Simulation summary

Crystal	Method	Remark	Result
Mo(NH$_3$)Cl$_3$ on β-Mo$_2$N(001) with both Mo and N atoms in the terminating layer	rev-vdW-DF2	this method missed its lab check; some starts fell apart, so it may be short-lived	formation energy relative to Mo(s), HCl(g), NH$_3$(g) and H$_2$(g) -5.62 eV
Al(N(CH3)2)Br adsorbed on Al/Sc-terminated Al3Sc(111)	optB88-vdW//rev-vdW-DF2	the same calculation in rev-vdW-DF2 missed its lab check	formation energy referenced to solid Al and gas-phase HBr, CH$_4$, NH$_3$ and H$_2$ -1.19 eV
CH$_2$C adsorbed on the Mo(321) surface	r2SCAN+rVV10//rev-vdW-DF2	the same calculation in rev-vdW-DF2 missed its lab check	formation energy relative to CH$_4$(g) and H$_2$(g) 1.17 eV
SiCl$_3$ adsorbed on the Rh(211) surface	RPBE//rev-vdW-DF2	the same calculation in rev-vdW-DF2 missed its lab check; some starts fell apart, so it may be short-lived	energy of formation from HCl(g), SiH$_4$(g) and H$_2$(g) -2.86 eV